r2SCAN+U gives CoPO₄ (space group #20) a mean Bader charge (Co) of 1.79 e, a mean Bader charge (P) of 3.89 e and a mean Bader charge (O) of -1.42 e.